First-principles data

1. ZnTe, phosphorus incorporated on the zinc sublattice (PZn): DD-RSH-CAM nearest-neighbor P-Zn distance (charge state -2) 2.41 Å, P displacement from the ideal lattice site, charge state -2 1.49 Å, nearest-neighbor P-Zn distance (charge state -3) 2.31 Å, P displacement from the ideal lattice site, charge state -3 1.68 Å